Crystal	Symmetry	Case	Functional	Remark	Result
δ′-niobium mononitride	-	Zn-on-Nb substitution, 1 of 18 replaced	LDA (VWN)	-	density of states within about 0.4 eV of the Fermi level 0.275 states/eV per atom
cubic Mg-Cu-In compound MgCu4In	F-43m	Zn-on-In substitution, 1 of 4 replaced	r2SCAN+rVV10	-	density of states within about 0.4 eV of the Fermi level 0.385 states/eV per atom
Ge4Si11C	Pm	neutral Si vacancy (site 6 of 11), 32-atom cell	optB86b-vdW	-	density of states within about 0.4 eV of the Fermi level 0.148 states/eV per atom
ScAgZn2	Fm-3m	Hf substituting for Sc, 1 in 8	r2SCAN+SOC	-	density of states within about 0.4 eV of the Fermi level 0.341 states/eV per atom
tetragonal Fe-Co-Ni compound Fe8Co7Ni	I4/mmm	neutral Co-site vacancy (site 2 of 4), cell size N_atoms = 32	r²SCAN	-	density of states within about 0.4 eV of the Fermi level 0.551 states/eV per atom; spin polarisation near the Fermi level -51.61 %; net spin moment of the cell 73.61 μB; largest spin moment on one atom 3.173 μB
Sc2IrO6	P42/mnm	Sr substituting for Sc, 1 in 8	MS-PBEl	-	density of states within about 0.4 eV of the Fermi level 0.611 states/eV per atom
orthorhombic Sc-Co-Ag compound Sc3CoAg2	Cmmm	neutral Ag-site vacancy (next to 6 Ag and 8 Sc), cell size N_atoms = 36	MS-B86bl	-	density of states within about 0.4 eV of the Fermi level 0.756 states/eV per atom
tetragonal calcium nickel silicide CaNiSi3	I4mm	-	HISS	-	density of states within about 0.4 eV of the Fermi level 0.220 states/eV per atom
AlB2-type manganese diboride	P6/mmm	Cu-on-Mn substitution, 1 of 8 replaced	r²SCAN	-	density of states within about 0.4 eV of the Fermi level 0.193 states/eV per atom; spin polarisation near the Fermi level 30.84 %; net spin moment of the cell 4.29 μB; largest spin moment on one atom 3.249 μB
Ir7Pt	Fm-3m	neutral O interstitial, 32-atom cell	PBEsol	-	density of states within about 0.4 eV of the Fermi level 1.032 states/eV per atom
tetragonal Nb-W-Mo compound NbW2Mo5	I4/mmm	neutral Nb-site vacancy, cell size N_atoms = 32	r2SCAN+D3(BJ)	-	density of states within about 0.4 eV of the Fermi level 0.567 states/eV per atom
hexagonal ruthenium boride Ru2B3	P63/mmc	Ga-on-B substitution (3-fold site), doped with 16.7% gallium	BEEF-vdW	-	density of states within about 0.4 eV of the Fermi level 0.305 states/eV per atom
D03 Fe3Ga	Fm-3m	Ge substituting for Fe (next to 8 Fe), 4.17% Ge	r²SCAN	-	density of states within about 0.4 eV of the Fermi level 0.740 states/eV per atom; spin polarisation near the Fermi level -56.06 %; net spin moment of the cell 57.97 μB; largest spin moment on one atom 2.682 μB
rhombohedral silver tin selenide Ag3SnSe3	R-3	-	r²SCAN	-	density of states within about 0.4 eV of the Fermi level 0.290 states/eV per atom
trigonal hafnium niobium tin sulfide HfNbSn2S8	P3m1	-	optB88-vdW	-	density of states within about 0.4 eV of the Fermi level 0.208 states/eV per atom
monoclinic Y-Co-Ag compound Y8CoAg2	C2/m	-	LDA	-	density of states within about 0.4 eV of the Fermi level 1.032 states/eV per atom
antiperovskite Ca3TlN	-	Pb-on-Ca substitution, 1 of 24 replaced	BEEF-vdW	-	density of states within about 0.4 eV of the Fermi level 0.664 states/eV per atom
monoclinic Ca-Pt-Sn compound Ca2Pt2Sn	C2/m	-	PBEsol	-	density of states within about 0.4 eV of the Fermi level 0.470 states/eV per atom
orthorhombic Ti3Sn	-	-	LDA	-	density of states within about 0.4 eV of the Fermi level 1.201 states/eV per atom
monoclinic niobium tungsten germanide Nb4WGe3	C2/c	-	PBEsol	doubtful: the average over energy may be far from the value at the Fermi level itself, and can even change the other way	density of states within about 0.4 eV of the Fermi level 0.545 states/eV per atom
tetragonal W-Ru-Co compound WRuCo2	P4/mmm	neutral antisite W on the Ru sublattice, cell size N_atoms = 32	PBEsol	-	density of states within about 0.4 eV of the Fermi level 0.863 states/eV per atom
tetragonal Ti-Ta-Mo compound TiTaMo2	P4mm	-	HSE06	-	density of states within about 0.4 eV of the Fermi level 0.813 states/eV per atom
orthorhombic Cr-Pt-Au compound Cr3Pt2Au3	Cmmm	-	HSE06	not the ground state	density of states within about 0.4 eV of the Fermi level 0.388 states/eV per atom; spin polarisation near the Fermi level 49.94 %; largest spin moment on one atom 3.972 μB; energy of mixing from Cr3Pt5 and Cr3Au5 in the Cmmm structure 23.24 meV/atom
cubic iridium rhodium zinc silicide IrRhZnSi	F-43m	neutral antisite Si on the Ir sublattice, cell size N_atoms = 64	r²SCAN	-	density of states within about 0.4 eV of the Fermi level 0.417 states/eV per atom